At the PET-OMat-S (machine-learned potential) level, TaTi3Si4 (Pmmm) (remark: without LO-TO splitting) shows a highest zone-center phonon of 382 cm-1.

According to LDA, Sn₂CuAu (P3̄m1, No. 164) (remark: without LO-TO splitting) has a highest zone-center phonon of 218 cm-1.